First-principles data

Ge2 Si7 Sn3 (P3m1), substitutional Ga on the Sn site (site 3 of 3), sublattice concentration 1/9
functional: SevenNet-l3i5 (machine-learned potential)
ΔE_sub: -0.4 eV

La6 Nb1 O12 (R-3), substitutional Sr on the La site, sublattice concentration 1/12
functional: r2SCAN meta-GGA
ΔE_sub: 4.3 eV

Hf2Zr3C5 (C2/m), O substituting for C (next to 4 Hf and 2 Zr), 1 in 15
functional: SevenNet-l3i5 (machine-learned potential)
ΔE_sub: -3.9 eV

α-Sn (Fd-3m), Ir on a lattice site, sublattice concentration 1/32
functional: rVV10
remark: doubtful: it includes the strain energy of another functional's geometry
ΔE_sub: 1.0 eV

CaAl2O4 (P21/m), Na substituting for Ca, 1 in 4
functional: r2SCAN meta-GGA
ΔE_sub: 5.1 eV

Ag2 Ba2 Ni1 O2 Se2 (I4/mmm), substitutional As on the Se site, sublattice concentration 1/8
functional: r2SCAN meta-GGA
ΔE_sub: 1.6 eV

Al4 As5 Ga3 P2 (R3m), substitutional Te on the As site (site 1 of 5), sublattice concentration 1/15
functional: r2SCAN meta-GGA
ΔE_sub: 1.4 eV

In3 Te4 (R-3m), substitutional Ga on the In site (site 1 of 2), sublattice concentration 1/12
functional: PET-OMAD-S (machine-learned potential)
remark: doubtful: it includes the strain energy of another functional's geometry
ΔE_sub: 0.3 eV